Computed values

formula, symmetry, system, functional, result
zirconium titanium nitride ZrTi6N7, I4/mmm, -, DFT-LDA, N(E) within ~0.4 eV of EF 0.420 states/eV per atom
LaNi3Cu2 intermetallic, P6/mmm, "neutral interstitial La (La_i), calculated in a cell of 36 atoms", GGA-PBEsol, N(E) within ~0.4 eV of EF 0.594 states/eV per atom
Mg5Hf3 intermetallic, P4/mmm, "substitutional In on the Mg site (In_Mg) (site 3 of 3), site fraction 1/20", r²SCAN, N(E) within ~0.4 eV of EF 0.626 states/eV per atom
CrCu7 intermetallic, Fm-3m, "substitutional Mn on the Cr site (Mn_Cr), site fraction 1/4", GGA-PBEsol, N(E) within ~0.4 eV of EF 0.393 states/eV per atom; spin polarization ratio near the Fermi energy -10.11 %; total spin moment ms of the cell 15.89 Bohr magnetons; maximum local spin moment 3.599 Bohr magnetons
Ca2Pt3Zn intermetallic, R-3m, "neutral N interstitial (N_i), calculated in a cell of 24 atoms", r2SCAN+SOC, N(E) within ~0.4 eV of EF 0.349 states/eV per atom
VRuGa intermetallic, I4mm, "substitutional Mo on the vanadium site (Mo_V), site fraction 1/9", r²SCAN, N(E) within ~0.4 eV of EF 0.575 states/eV per atom
zirconium tantalum vanadium germanide ZrTaV2Ge2, P4mm, "substitutional Hf on the Zr site (Hf_Zr), site fraction 1/4", r2SCAN+SOC, N(E) within ~0.4 eV of EF 0.436 states/eV per atom
NbMo3S3Se5, Cm, "neutral Mo vacancy (V_Mo) (next to 2 S and 4 Se), calculated in a cell of 24 atoms", rVV10, N(E) within ~0.4 eV of EF 0.529 states/eV per atom
hafnium palladium silicide Hf2PdSi2, C2/m, "substitutional As on the Si site (As_Si) (next to 5 Hf, 3 Pd and 1 Si), site fraction 1/12", r²SCAN, N(E) within ~0.4 eV of EF 0.395 states/eV per atom
Sr2IrPt3Al4 intermetallic, C222, -, GGA-PBEsol, N(E) within ~0.4 eV of EF 0.460 states/eV per atom
PdCu4In intermetallic, F-43m, "substitutional Sn on the In site (Sn_In), site fraction 1/4", AM05, N(E) within ~0.4 eV of EF 0.370 states/eV per atom
MgLa2Al7 intermetallic, P-4m2, "substitutional Pb on the Al site (Pb_Al) (site 2 of 5), site fraction 1/28", GGA-PBEsol, N(E) within ~0.4 eV of EF 0.474 states/eV per atom
MnCo3Fe6Ni6 intermetallic, I4mm, -, HSE, N(E) within ~0.4 eV of EF 0.330 states/eV per atom; spin polarization ratio near the Fermi energy -35.22 %; maximum local spin moment 3.831 Bohr magnetons
calcium iridium platinum silicide Ca2IrPt3Si4, C222, -, DFT-LDA, N(E) within ~0.4 eV of EF 0.365 states/eV per atom
zirconium titanium carbide Zr6TiC7, C2/m, "substitutional Hf on the Zr site (Hf_Zr) (site 1 of 3), site fraction 1/18", N12, N(E) within ~0.4 eV of EF 0.175 states/eV per atom
D03 Fe3Ga, Fm-3m, "substitutional Ge on the Fe site (Ge_Fe) (next to 8 Fe), 4.17% Ge-doped", v2-sregTM, N(E) within ~0.4 eV of EF 0.895 states/eV per atom; spin polarization ratio near the Fermi energy -40.45 %; total spin moment ms of the cell 47.51 Bohr magnetons; maximum local spin moment 2.417 Bohr magnetons